clean Mo(110) vs. a-Si$_{3}$N$_{4}$ bearing 4.3 NH$_{2}$/nm² and 4.3 NH/nm², initial uptake of (diisopropylamino)silane after the inhibitor (dimethylamino)trimethylsilane (100 Pa; a full layer wherever it stays), precursor at 10 Pa | transition-state theory on optB88-vdW//r²SCAN+rVV10 (no better than guessing on published processes) (remark: r2SCAN+rVV10 missed its lab check on sticking probabilities; first steps on ideal surfaces, not a film's selectivity; one patch of a glass that a learned potential made; the slab has a lower form; this approach missed its lab check on selectivity; uptake on Mo(110) may be too high; uptake on Si3N4 may be too low) | log10 of the ratio of the uptake rate on Mo(110) to that on Si$_{3}$N$_{4}$ at 150 °C 11.4 | log10 of the ratio of the uptake rate on Mo(110) to that on Si$_{3}$N$_{4}$ at 250 °C 10.4 | log10 of the ratio of the uptake rate on Mo(110) to that on Si$_{3}$N$_{4}$ at 350 °C 9.8